DFT results

amorphous InGaZnO4 (cooled at 3 K/ps), O atom (bonded to 2 In, 1 Ga and 1 Zn at 1.85 to 2.22 Å), defect-free, quenched sample 4
functional: LAK on r2SCAN geometries
remark: such values missed their lab check; a learned potential made the glass
¹⁷O quadrupolar coupling constant C_Q: -2.34 MHz